We ran DFT (r2SCAN) on KNaAu3In [R3m] and found that its magnetic moment is 0.00 Bohr magnetons per atom.
When tetragonal In2TlRb2 [I4/mmm] is calculated with r2SCAN+rVV10, the magnetic moment is 0.00 Bohr magnetons per atom.
We ran DFT (r2SCAN) on Zn2Ni3GaO8 [R3m] and found that its maximum local magnetic moment is 0.86 μB, its magnetization is 0.25 T, its absolute spin polarisation at the Fermi level is 100 % and its energetic preference for ferromagnetism over the lowest-lying alternative ordering is 7 meV per magnetic atom.
We ran DFT (r2SCAN) on tetragonal NbHoSr2O6 [I4/m] (remark: 4f moments left out) and found that its magnetic moment is 0.00 Bohr magnetons per atom.
We ran DFT (r2SCAN) on rhombohedral Tc2Os2Ba3O12 [R-3m] and found that its maximum local magnetic moment is 1.43 μB and its magnetization is 0.00 T.
When tetragonal ordered Rb0.5K0.5FeF3 [I422] (transition: Néel) is calculated with r2SCAN linear response, mean field, the molecular-field Néel point from a linear-response calculation is 187 K.
When tetragonal PaLi3O4 [I4/mmm] is calculated with hybrid DFT (HSE06), the calculated VBM–CBM gap is 5.01 eV.
We ran DFT (r2SCAN) on orthorhombic Cu4Sr3As4 [Immm] and found that its magnetic moment is 0.00 Bohr magnetons per atom.
When orthorhombic ScLaO3 is calculated with r2SCAN+U, the magnetic moment is 0.00 Bohr magnetons per atom.
We ran r2SCAN+rVV10 on EuPO3 [P312] and found that its V/N is 15.6 Å^3/atom.
When EuRhSi [P4/nmm] is calculated with r2SCAN+U, the energy of the trivalent state relative to the divalent state is 0.53 eV per ion and the volumetric shrinkage −ΔV/V on valence change from 2+ to 3+ is 11.4 %.
We ran DFT (r2SCAN) on monoclinic MnMgCaN2 [P2_1/m] and found that its maximum local magnetic moment is 3.60 μB, its magnetization is 0.00 T and its energetic preference for ferromagnetism over the lowest-lying alternative ordering is -437 meV per magnetic atom.